{"formula": "BeCd3S2Te2", "sg": "R3m", "xc": "r²SCAN", "formation energy [eV atom⁻¹]": -0.7}
{"formula": "B₂CuPtRh₄Sc₂", "sg": "I4/mmm, No. 139", "xc": "HSE06", "formation energy [eV atom⁻¹]": -0.9}
{"formula": "BaTa2O6", "sg": "Pbam", "xc": "HSE06", "formation energy [eV atom⁻¹]": -3.1}
{"formula": "inverse Heusler Fe2CoSi", "sg": "F-43m", "xc": "RPA@PBEsol", "remark": "doubtful: it includes the strain energy of another functional's geometry", "formation energy [eV atom⁻¹]": -0.3}